Formula; Space group; System; Functional; Remark; Specific surface energy [J/m2]
InAl2As3; Pmn21; (1 0 0) surface, 8.2-Å-thick slab; PET-OMAD-S (machine-learned potential); -; 0.66
Ta5WRu4; P4/mmm; (1 1 0) surface, 4.5-Å-thick slab; DFT-HSE06; doubtful: it includes the strain energy of another functional's geometry; 2.47
LaYGeSe; R3m; (11-20) surface, 8.4-Å-thick slab; DFT-r2SCAN; -; 1.16
HfNiGe2; Pmn21; (1 0 0) surface, 3.9-Å-thick slab; PET-OMAD-S (machine-learned potential); -; 1.34